C6H8Cl2N2Pd [P2/c] | r2SCAN+rVV10 | hole effective mass (harmonic mean over directions): 1.133 m_e
Cr4ScC4 [#87] | SevenNet-0 (machine-learned potential) (remark: without LO-TO splitting) | maximum zone-center phonon frequency (no LO-TO splitting): 682 cm^-1
VInO4-III, (001)-plane biaxial strain: +3% | PET-MAD-S 1.6 (machine-learned potential) | E_strain: 13.44 meV atom⁻¹ | average in-plane stress (tensile positive): 5.215 GPa
Ga2Hg2S3Te [#6] | LDA | density of states within about 0.2 eV of the Fermi energy: 0.137 states/eV per atom
Al2InP2As [#156] | GFN1-xTB (tight binding) | cell volume per atom: 23 A^3/atom
WMo2O8 [P-3m1] | rev-vdW-DF2 | power reflection coefficient at 589 nm: 17.91 % | refractive index at 589 nm: 1.055 | k (589 nm): 0.958 | refractive index at 193 nm: 1.735 | k (193 nm): 1.019
AlNiTlF6 [#149], (0001)-plane biaxial strain: +2.4% | PBEsol | cell volume per atom: 16 A^3/atom
ScIr2Al [Fm-3m] | LDA | cell volume per atom: 14 A^3/atom
CuAgSO4 [#82] | MACE-MPA-0 (machine-learned potential) | cell volume per atom: 14 A^3/atom
BiInNaCs [#160] | PBEsol | hole effective mass (harmonic mean over directions): 0.357 m_e | GH: 6.20 GPa | polycrystalline Young's modulus (Hill): 16.26 GPa | single-crystal elastic constant C11: 26.56 GPa | single-crystal elastic constant C12: 16.44 GPa
Tl6Co5Mn [#65], (001)-plane biaxial strain: +2% | PBEsol | unit-cell edge length a: 4.541 Å | unit cell dimension b: 13.89 Å | length of lattice vector c: 6.256 Å | theoretical density: 13.26 g/cm3 | average nearest-neighbour interatomic distance: 2.725 Å | shortest Co–neighbor distance in the first coordination shell: 2.674 Å
AlMoTi2 [#123] | mBEEF | E_f: -0.4 eV per atom
HgMgLi2F6 [#123] | r2SCAN+D3(BJ) | unit-cell edge length a: 4.215 Å | length of lattice vector c: 8.588 Å | theoretical density: 3.840 g/cm3 | average nearest-neighbour interatomic distance: 2.142 Å
Hf4N3 [#12] | r2SCAN | B0: 233 GPa
LaNiSn2 [Cmcm], +1.6% biaxial strain in the (001) plane | r2SCAN | cell volume per atom: 24 A^3/atom
MoCo4Al5 [P4/mmm], +1.2% biaxial strain in the (001) plane | r2SCAN | unit-cell edge length a: 2.854 Å | length of lattice vector c: 14.95 Å | theoretical density: 6.367 g/cm3 | average nearest-neighbour interatomic distance: 2.479 Å | shortest Co–neighbor distance in the first coordination shell: 2.435 Å | longest center-to-vertex distance in the Co coordination polyhedron: 2.464 Å
TiCuAl [Imma] | PBEsol+DMFT | max. long-lived d moment (PM state): 0.547 Bohr magnetons | maximum instantaneous local moment of a d shell: 1.722 Bohr magnetons | quasiparticle mass enhancement factor m*/mb: 1.429
NiFeAs [#189], ↑↑ spin arrangement | TM | magnetization M: 0.6 Bohr magnetons per atom
Bi2ZrTi3P2 [#187], at 10 gigapascals | MACE-MPA-0 (machine-learned potential) | cell volume per atom: 18 A^3/atom
GaAlSSe2 [#44] | PBEsol | cell volume per atom: 27 A^3/atom
LaNi2Al2 [P4/nmm] | MS0 | density of states within about 0.2 eV of the Fermi energy: 0.744 states/eV per atom
Zn3Mn2Zr [#123], (001)-plane biaxial strain: -3% | PET-OMat-S (machine-learned potential) | cell volume per atom: 15 A^3/atom
InSeO3H [#2] | HSE06+BSE | median optical excitation energy: 6.913 eV
Ga6PtNi3La [#38] | r2SCAN+rVV10 | cell volume per atom: 15 A^3/atom
Au2Cu2AgNi3 [#160] | MACE-MPA-0 (machine-learned potential) (remark: without LO-TO splitting) | maximum zone-center phonon frequency (no LO-TO splitting): 199 cm^-1
NiCoGe2 [#11] | TM | density of states within about 0.2 eV of the Fermi energy: 0.531 states/eV per atom
TiAgPtAl [I-4m2] | r2SCAN+rVV10 | E_f: -0.6 eV per atom
In2Ti6N [#164] | HSE06 | cell volume per atom: 16 A^3/atom
TiNb2Mo3 [Cmmm], +0.75% biaxial strain in the (010) plane | r2SCAN | unit-cell edge length a: 4.555 Å | unit cell dimension b: 13.43 Å | length of lattice vector c: 3.224 Å | theoretical density: 8.782 g/cm3 | average nearest-neighbour interatomic distance: 2.749 Å | shortest Mo–neighbor distance in the first coordination shell: 2.738 Å
VBaO3 [#221], -1.5% axial strain in the [111] direction | LAK | density of states within about 0.2 eV of the Fermi energy: 0.294 states/eV per atom | spin polarization ratio near the Fermi energy: 99.78 %
CoSc2CGe [#12] | HSE06 | density of states within about 0.2 eV of the Fermi energy: 0.389 states/eV per atom
AlNaMg2Se4 [#121] | MACE-MPA-0+D3(BJ) (machine-learned potential) (remark: doubtful: it relaxed to a cell whose proportions differ from the given one's by over 8%) | single-crystal elastic constant C11: 81.44 GPa | single-crystal elastic constant C12: 32.65 GPa | single-crystal elastic constant C13: 35.68 GPa | single-crystal elastic constant C33: 26.91 GPa | single-crystal elastic constant C44: 20.33 GPa